With DFT-LDA, we obtain for trigonal NaLiHfF₆ (space group P312, No. 149) (remark: doubtful) a direction-averaged hole mass m_h (harmonic mean) of 2.101 mₑ.

With rev-vdW-DF2, we obtain for As2SO2 (space group C2) (+1.5% biaxial strain in the (001) plane) a direction-averaged hole mass m_h (harmonic mean) of 0.970 mₑ, a strain-induced change in total energy of 1.613 meV per atom and a half-trace of the in-plane stress tensor (compression negative) of 1.026 GPa.

Calculations on tetragonal Rb₂Ga₂PbSn (space group P4mm, No. 99) with DFT-LDA (remark: doubtful) yield a DOS within ~0.2 eV of E_F of 0.434 states/eV per atom.

Calculations on tetragonal Li₂SrGeSe₄ (space group I-42m, No. 121) with DFT-LDA yield a direction-averaged hole mass m_h (harmonic mean) of 0.553 mₑ.

With vdW-DF-C09, we obtain for tetragonal La₃CuN₃ (space group P4/mmm, No. 123) a ΔH_f of -1.45 eV atom⁻¹.

With rVV10, we obtain for triclinic C₂₂H₁₂Se₄ (space group P-1, No. 2) (remark: without LO-TO splitting) a top zone-centre optical mode of 3110 cm^-1.

With WC, we obtain for triclinic HgIn₂PbI₃Cl (space group P1, No. 1) (P1-ordered, unlike-pair fraction 40%) (remark: doubtful) an average electron effective mass of 0.38 mₑ.

Calculations on monoclinic YS₂ (space group P2₁/c, No. 14) with DFT (r2SCAN) yield a frequency of the lowest Γ-point optical mode (negative values denote imaginary frequencies) of 83.81 cm^-1.

With DFT (PBEsol), we obtain for rhombohedral YSc₃Ru₆Ni₂ (space group R3m, No. 160) a calculated band gap E_g of 0.00 eV.

With DFT (PBEsol), we obtain for tetragonal HfGeO₄ (space group I4₁/amd, No. 141) a Debye temperature from elastic wave velocities of 508.2 K.

With MACE-MPA-0 (machine-learned potential), we obtain for rhombohedral Ir₃Ge₄ (space group R-3m, No. 166) an atomic volume of 17.0 A^3/atom.

With DFT-LDA, we obtain for tetragonal GeSi₄C₄Sn (space group I-4, No. 82) (remark: doubtful: it includes the strain energy of another functional's geometry) a ΔH_f of 0.18 eV atom⁻¹.

With SevenNet-0 (machine-learned potential), we obtain for tetragonal Mg₄CoCu₃ (space group P4/mmm, No. 123) a B_0 of 75 GPa.

With LAK, we obtain for monoclinic Ba₂Ag₂ZrSe₄S (space group Cm, No. 8) (remark: doubtful: it includes the strain energy of another functional's geometry) a ΔH_f of -1.46 eV atom⁻¹.

Calculations on tetragonal Ni₅PdIn₂ (space group I4/mmm, No. 139) with DFT (PBEsol) yield a mass density of 9.984 g cm⁻³, a mean distance to the closest neighbouring atom of 2.637 angstrom, a lattice constant a of 5.323 angstrom, a lattice parameter c of 7.389 angstrom and an avg. NN distance at the Pd site (12 neighbors) of 2.645 angstrom.

With r2SCAN+D3(BJ), we obtain for monoclinic W₃MoSe₄Te₄ (space group Cm, No. 8) (uniaxially strained by +1% along [100]) (remark: doubtful) an average electron effective mass of 0.52 mₑ.

Calculations on tetragonal YLuAl₂O₆ (space group P4/mmm, No. 123) (lattice fixed to that of LaLuAl₂O₆) with r2SCAN0 yield a calculated band gap E_g of 5.55 eV.

Calculations on triclinic C₉H₈ClNO₃ (space group P-1, No. 2) (at 3 gigapascals) with HSE06+D3 yield an average electron effective mass of 2.55 mₑ.

With MEAM (force field), we obtain for hexagonal Ti₃Co₁₃ (space group P-6m2, No. 187) an atomic volume of 11.5 A^3/atom.

With HSE06+D3, we obtain for orthorhombic N (space group Immm, No. 71) (at 3 gigapascals) an average electron effective mass of 1.46 mₑ.

With DFT (PBEsol), we obtain for hexagonal Bi₃CuSiSe₇ (space group P6₃, No. 173) a ΔH_f of -0.33 eV atom⁻¹.

Calculations on Ti2N2S (space group Cmc21) (-2% uniaxial strain along [001]) with DFT (r2SCAN) (remark: without LO-TO splitting) yield a top zone-centre optical mode of 788 cm^-1.

Calculations on tetragonal YMn₂Al₂ (space group I4/mmm, No. 139) with DFT (PBEsol) (remark: not the ground state) yield a DOS within ~0.2 eV of E_F of 0.892 states/eV per atom, a spin polarization near the Fermi level of -33.26 %, a largest local spin magnetic moment μ_spin of 2.511 μ_B, a MAE (positive for easy axis) of 0.135 meV per atom, a magnetocrystalline anisotropy energy density (positive for an easy axis) of 1.256 MJ/m³ and a μ_orb of the most magnetic element of 0.017 μ_B.

With DFT (r2SCAN), we obtain for orthorhombic Ag₃ClI₂ (space group Imm2, No. 44) a direction-averaged hole mass m_h (harmonic mean) of 0.598 mₑ, an arithmetic mean of the Voigt and Reuss shear moduli of 3.81 GPa, a VRH-averaged elastic modulus E of 10.95 GPa, a Hill-averaged Poisson ratio of 0.439 and a v_L (polycrystal) of 2.579 km/s.